r2SCAN on r2SCAN+rVV10 geometries run on amorphous InGaZnO₄ with 6.9 OH groups/nm², N atom (in C8H18N2W; bonded to C and W, and to Ga of the surface) of the adsorbed product of the step O-H* + O-W(NtBu)2(NMe2)* → (O)2W(NtBu)2* + HNMe2 (earlier: W(NtBu)2(NMe2)2 binds at O-H and loses NMe2 as HNMe2), coverage 0.86 per nm² (remark: one small patch, and a learned potential made the glass; the surface is metastable, as it has a lower form; the product may have lower forms) finished: Bader charge of N (ground state) = -1.35 e, Bader charge of N (with the core hole, counting its charge) = -1.21 e, adsorbate's gain of Bader electrons with the core hole (which overstates the charge transfer) = 0.40
r2SCAN on r2SCAN+rVV10 geometries run on adsorbate-free Cu(100), N atom (bonded to O, and to 4 Cu of the surface) of intact adsorbed NO, coverage 0.99 per nm² finished: Bader charge of N (ground state) = -0.26 e, Bader charge of N (with the core hole, counting its charge) = -0.58 e, adsorbate's gain of Bader electrons with the core hole (which overstates the charge transfer) = 1.14
r²SCAN run on h-boron nitride, Be–vacancy complex (Be_B–V_N), at the measured lattice, charge +2 finished: Bader charge of N (one atom 2.7 Å from the defect's centre) = -2.24 e, Bader charge of N (mean over 2 atoms 3.0 Å from the defect's centre) = -2.24 e, Bader charge of B (mean over 2 atoms 3.0 Å from the defect's centre) = 2.22 e, Bader charge of B (one atom 3.2 Å from the defect's centre) = 2.22 e, Bader charge of N (one atom 3.2 Å from the defect's centre) = -2.29 e, Bader charge of N (one atom 3.3 Å from the defect's centre) = -2.21 e
r2SCAN on r2SCAN+rVV10 geometries run on Ru(0001)-(2×2) with 0.25 ML of O in hcp sites, N atom (bonded to C and Mo) of intact adsorbed Mo(NtBu)2(NMe2)2, coverage 0.57 per nm² finished: Bader charge of N (ground state) = -1.06 e, Bader charge of N (with the core hole, counting its charge) = -1.08 e, adsorbate's gain of Bader electrons with the core hole (which overstates the charge transfer) = 0.90
r²SCAN run on wurtzite gallium(III) nitride, Sr substitutional on Ga, charge -1, atom: N with 3 Ga at 1.88 Å and 1 Sr at 2.33 Å, 2.3 Å from the defect finished: Bader charge of N (ground state) = -1.67 e, change in the Bader charge of N (from the perfect crystal) = -0.06 e
r2SCAN on r2SCAN+rVV10 geometries run on AlN(101̄0) with one NH₂ on each surface Al atom and one H on each surface N atom, surface N atom (bonded to 2 H and Al, and to Al of the adsorbate; donating 2 H bonds to N; level with the adsorbate-free surface's top heavy atom; one of 2 alike) beside the adsorbed product of the step N-AlMe(OiPr)* + N2H4 → N-Al(OiPr)(NHNH2)* + CH4 (earlier: AlMe2(OiPr) monomer binds at N-H and loses Me as CH4), coverage 1.08 per nm² (remark: the product may have lower forms) finished: Bader charge of N (ground state) = -1.69 e, Bader charge of N (with the core hole, counting its charge) = -1.49 e
r²SCAN run on amorphous Ta₂O₅ layer between (001)-oriented TiN electrodes with an additional 5.2 oxygen atoms per square nanometre, N atom (bonded to 6 Ti at 2.08 to 2.30 Å; 2.9 Å from the defect's centre; 2.1 Å into the electrode from the electrode's outer plane) at an N vacancy (in the electrode's outer plane) in a stack (remark: one small model of the interface) finished: Bader charge of N (ground state) = -1.82 e
r2SCAN on r2SCAN+rVV10 geometries run on 0.25 ML O(fcc)/Ir(111)-(2×2), N atom (in C4H12N2Si; bonded to 2 C and Si) of reacted SiH2(NMe2)2 (split into C4H12N2Si (on Ir and O), H (on O) and H (on Ir)), coverage 0.98 per nm² (remark: other products may be lower) finished: Bader charge of N (ground state) = -1.57 e, Bader charge of N (with the core hole, counting its charge) = -1.33 e, adsorbate's gain of Bader electrons with the core hole (which overstates the charge transfer) = 0.64
r2SCAN on r2SCAN+rVV10 geometries run on fluorinated (1̄11) facet of m-HfO₂ (θ_F = 18.3 nm⁻²), N atom (bonded to 2 C and Sn; one of 2 alike) of intact adsorbed Sn(NMe2)4, coverage 0.76 per nm² (remark: the surface is metastable, as it has a lower form; a bond of the surface opens) finished: Bader charge of N (ground state) = -1.28 e, Bader charge of N (with the core hole, counting its charge) = -1.19 e, adsorbate's gain of Bader electrons with the core hole (which overstates the charge transfer) = 0.09, range of the initial-state N 1s shifts over the like atoms (highest less lowest) = 0.19 eV
r²SCAN run on alpha-aluminum oxide, Hf–N complex (Hf_Al–N_O), charge 0, atom: N with 3 Al at 1.84 to 1.94 Å and 1 Hf at 2.01 Å, part of the defect finished: Bader charge of N (ground state) = -2.10 e
r2SCAN on r2SCAN+rVV10 geometries run on hydroxylated (001) surface of monoclinic ZrO₂ with 7.5 bridging OH groups per nm², N atom (in C12H29N3Ta; bonded to 2 C and Ta) of the adsorbed product of the step O-H* + Ta(NtBu)(NEt2)3 → O-Ta(NtBu)(NEt2)2* + HNEt2, coverage 0.93 per nm² (remark: the product may have lower forms) finished: Bader charge of N (ground state) = -1.23 e, Bader charge of N (with the core hole, counting its charge) = -1.18 e, adsorbate's gain of Bader electrons with the core hole (which overstates the charge transfer) = 0.18
r²SCAN run on excess nitrogen atom in a-Ru₃₇Ta₃₇N₂₆, in one cell, at the most stable site, with nearby atoms Ta 2.05, Ta 2.05, Ta 2.09, Ru 2.17 Å away (remark: a learned potential made the glass) finished: Bader charge of N = -1.45 e, rough partial volume of N = 0.8 Å³, largest displacement of a host atom (one of Ta) = 0.38 Å
r2SCAN on r2SCAN+rVV10 geometries run on Si(100)-(2×1), with one NH2 and one H on each dimer, and every NH2 on the same side of the row, surface N atom (bonded to 2 H, and to C of the adsorbate; 0.8 Å above the adsorbate-free surface's top heavy atom; one of 2 alike) beside reacted hexafluorobutadiene (turned into C4H4F6N2 (with H4N2 from the slab, on Si)), coverage 0.85 per nm² (remark: other products may be lower) finished: Bader charge of N (ground state) = -1.25 e, Bader charge of N (with the core hole, counting its charge) = -1.28 e, range of the initial-state N 1s shifts over the like atoms (highest less lowest) = 0.27 eV
r2SCAN on r2SCAN+rVV10 geometries run on α-cristobalite SiO₂(101) surface with 4.9 F atoms per nm², N atom (bonded to 2 C and Si, and to Si of the surface) of intact adsorbed SiMe2(NMe2)2, coverage 0.61 per nm² finished: Bader charge of N (ground state) = -1.52 e, Bader charge of N (with the core hole, counting its charge) = -1.33 e, adsorbate's gain of Bader electrons with the core hole (which overstates the charge transfer) = 0.13
r²SCAN run on metal-insulator-metal stack of monoclinic (010) HfO₂ with (001) TiN electrodes, N atom (bonded to 6 Ti at 2.02 to 2.15 Å; 3.0 Å from the defect's centre; 2.1 Å into the electrode from the electrode's outer plane) at C on N's site (in the electrode's outer plane) in a stack (remark: one small model of the interface; the stack has a lower, rebuilt form) finished: Bader charge of N (ground state) = -1.83 e
r2SCAN on r2SCAN+rVV10 geometries run on surface-hydroxylated anatase TiO₂(001) (4.7 OH_t/nm²), N atom (in C9H24N3Ti; bonded to 2 C and Ti; one of 3 alike) of the adsorbed product of the step O-H* + Ti(NEtMe)4 → O-Ti(NEtMe)3* + HNEtMe, coverage 0.78 per nm² (remark: the real surface's full reconstruction is left out; the product may have lower forms) finished: Bader charge of N (ground state) = -1.25 e, Bader charge of N (with the core hole, counting its charge) = -1.18 e, adsorbate's gain of Bader electrons with the core hole (which overstates the charge transfer) = 0.12